aqueous etch step in which HF and H3O⁺ together break the Si-O bond of the Hf-silicate cluster SiF3-OHf(OH)3, 3 more waters included explicitly, 1 mol dm⁻³ etchant with its components already associated, proceeds associatively, not by the lowest path found by LC-ωPBE-D3(BJ)/SMD//B3LYP-D4 (remark: this method missed its lab check; the metal has fewer neighbors than in many solids, so may react far more easily than its film; the metal may hold too few waters; forms with a further bridge, which can be much lower, were left out) → maximum Gibbs energy rise from the reactants or any minimum to a later transition state at 25 °C 40.9 kJ/mol
otherwise H-covered Si(001)-2×1, reaction GeCl3* + H* → GeCl2* + HCl(g) (elimination from an adsorbed fragment; the group's Cl leaves with the other site's H) at neighbouring atoms of two dimers in one row (Ge-GeCl3 and Ge-H), 2.36 nm² cell by rev-vdW-DF2//r2SCAN+rVV10 (remark: not checked against measurements; the path's product lies well above the lowest) → reaction energy to the separated products 2.07 eV, reaction energy excluding product desorption 1.86 eV, desorption energy of the gas-phase product 0.20 eV
loss of one F atom from adsorbed AlCl2F to the surface, forming AlCl2* and F*, on Al-terminated Ni2Al3(10-11) by optB88-vdW//rev-vdW-DF2 (remark: the same calculation in rev-vdW-DF2 missed its lab check) → forward activation barrier from the adsorbed reactant 0.60 eV, TS energy vs. gas-phase reactant -2.07 eV
a-In-Ga-O (cation ratio In:Ga = 1:1), Ga atom (bonded to 5 O; 3.00 Å from the defect) at an O vacancy with one H 2.6 Å away (charge -1; as H on metal; the missing O was bonded to 2 In and 1 Ga; the metals nearest to the vacant site are Ga at 1.6 Å, In at 1.9 Å, In at 2.0 Å, Ga at 3.6 Å and In at 3.7 Å) by DFT-r2SCAN (remark: not checked against measurements; a learned potential made the glass; metals trap two of the electrons, and in HSE06 such forms are almost never as stable as charge +1; without the cell's charged background, about 0.2 eV higher per unit of positive charge; with the core hole its sign may differ) → initial-state Ga 1s core-level shift (CLS) from the mean Ga binding energy in the defect-free film -0.37 eV, initial-state contribution to the Ga 1s binding energy shift, referenced to the same atom with no defect present -0.07 eV
H-passivated Ge(001)-(2×1), reaction Si2H6(g) + H* → Si2H5* + H2(g) (exchange with a surface group; the molecule's Si atom gives one of its own H atoms to the leaving group, and takes the surface's) at a surface Ge atom, 2.56 nm² slab cell by RPBE//r2SCAN+rVV10 (remark: not checked against measurements) → Ea (relative to the adsorbed state) 1.93 eV, transition-state energy relative to the separated reactants 2.29 eV, reverse barrier from the adsorbed products 2.20 eV, overall energy barrier including desorption (largest rise from any state to a later one) 2.29 eV
pristine (0001) facet of α-phase Al2O3, O atom (bonded to W, and to Al of the surface) of intact adsorbed WOCl4, θ = 0.73 nm⁻² by r2SCAN ΔSCF on r2SCAN+rVV10 geometries (remark: its lab check passed, but had no case like this; partly dissociated, with a bond stretched by over 18%; at best metastable, as a reacted form is lower; a bond of the surface opens; less sure, as electrons probably drifted into a level that the hole pulls down) → O 1s BE (vs. E_vac of the adsorbate-free surface, one-point calibration to experiment) 537.51 eV, XPS chemical shift of O 1s from the substrate component 2.17 eV, O 1s core-level shift from the substrate line (final-state part only) -1.00 eV
(001)-oriented polar orthorhombic Hf0.5Zr0.5O2 (space group Pca2_1) between short-circuited tantalum-terminated TaN(111) electrodes, 8 cation planes thick, ordered alloy, rock-salt TaN strained to fit the film, abrupt single-domain model, polarization counted from cubic fluorite, with 1/2 F added for each outermost cation at its top interface, at the bottom electrode by PBEsol with a finer k-mesh on r2SCAN+rVV10 geometries (remark: the same calculation in r2SCAN+rVV10 missed its lab check; an electrode reconstructed; includes any change in the interface's bonding) → ΔΦB for electrons (P away from electrode − P toward electrode) -0.73 eV
the reaction AlH(CH3)2* → AlH(CH3)* + CH3* on Al-terminated Al3Ta(110) precovered with 5.7 I per nm², 1.4 nm² cell by optB88-vdW//rev-vdW-DF2 (remark: the same calculation in rev-vdW-DF2 missed its lab check on clean surfaces' barriers; the layer rearranges into a higher form than its reference, and a lower one may exist; any barrier to entering the layer is left out; only an estimate, as no saddle converged; further bonds break past the saddle) → TS energy vs. gas-phase reactant -1.07 eV
Br-terminated Si(100)-(2×1) (one Br per dimer atom), surface Si atom (bonded to 3 Si, and to C of the adsorbate; 2.0 Å below the adsorbate-free surface's top heavy atom) beside reacted GaMe3 (split into C2H6BrGa (with Br from the slab, with no bond to the surface) and CH3 (on Si)), θ = 0.85 nm⁻² by r2SCAN on r2SCAN+rVV10 geometries (remark: other products may be lower) → Bader charge on Si in the ground state 0.92 e, net Bader charge of the core-ionized silicon atom, core-hole charge included -0.64 e
adsorbate-free Ru(0001), band of the C-H stretch of CH bonded to two C, Pt and Ru (4 modes per cell) at the reacting site after the step Pt(MeCp)Me3 → C9H15Pt* + H* (Pt(MeCp)Me3 dissociates at a C-H bond of the ring's methyl), lateral cell size 1.0 nm² by DFT-PBEsol (remark: the product may have lower forms) → average length of the stretching bonds 1.095 Å
polar orthorhombic (Pca21) Hf0.5Zr0.5O2 with Li on 6.25% of the cation sites and compensating vacancies on 4.69% of the O sites, stress-free, one quasi-random Hf15Zr15Li2O61 cell, single domain, axis 1 the long one and 3 along the polarization as counted from fluorite by DFT-PBEsol (remark: not checked against measurements; the polar phase is strongly distorted) → C11 279 GPa, C22 361 GPa, C33 371 GPa, C23 125 GPa, C13 93 GPa, C12 123 GPa
gaseous MoCpF2, name: (cyclopentadienyl)difluoromolybdenum by G0W0@ωB97X-D3(BJ)//ωB97X-D3(BJ) (remark: not checked against measurements; a ground state's spin is unsure) → ionisation energy of occupied level 19, counted from the highest, degenerate levels grouped 18.7 eV, ionisation energy of occupied level 20, counted from the highest, degenerate levels grouped 19.1 eV, ionisation energy of occupied level 21, counted from the highest, degenerate levels grouped 23.7 eV, ionisation energy of occupied level 22, counted from the highest, degenerate levels grouped 28.1 eV, ionisation energy of occupied level 23, counted from the highest, degenerate levels grouped 33.8 eV
α-cristobalite SiO2(101) surface with 4.9 single silanol groups per nm², band of the bend of OH bonded to Si (mixed with the bend of OH bonded to B; one mode per cell) at the reacting site after the step B-O-H* + Hf(NMe2)4 → B-O-Hf(NMe2)3* + HNMe2 (earlier: BCl3 binds at O-H and loses Cl as HCl, then H2O replaces the grafted group's Cl with OH, releasing HCl (twice)), lateral cell size 1.6 nm² by r2SCAN+rVV10 (remark: such values missed their lab check in r2SCAN+rVV10; the product may have lower forms) → harmonic frequency 1088 cm^-1
rock-salt MgO, B_{Mg}–Vac_{O}, charge +2, Cs symmetry, local vibrational mode: the 3rd highest of 4, mostly of atoms other than the defect's B by HSE06 at r2SCAN's lattice (remark: its lab check passed, but had no case like this) → harmonic vibrational frequency 874 cm^-1
CHOH on the (211) surface of iridium precovered with 9.1 CO species per nm², simulation cell of 1.09 nm² in the surface plane by rev-vdW-DF2 → net charge of the adsorbed species by Bader analysis 0.13 e, adsorbate-induced work function change -0.09 eV, highest-frequency harmonic mode of the adsorbate 2994 cm^-1
monoclinic ZrO2 [P21/c], C on O's site next to N on O's site, charge 0, spin 1/2, on the O site with 4 Zr at a mean 2.21 Å and the O site with 3 Zr at a mean 2.09 Å, about C1 symmetry, nucleus: Zr with 6 O at 2.08 to 2.21 Å and 1 C at 2.46 Å, 3.04 Å from the atom with the most spin by DFT-HSE06 (remark: this charge is never the stable one) → quadrupole interaction constant eQV_zz/h for zirconium-91 -25.4 MHz, η_EFG 0.40, Voronoi spin population of the atom 0.073 electrons, l = 0 projected spin population in the atom's PAW sphere 0.013 electrons, p-projected spin magnetization within the atom's PAW sphere 0.005 electrons, d-projected spin magnetization within the atom's PAW sphere 0.038 electrons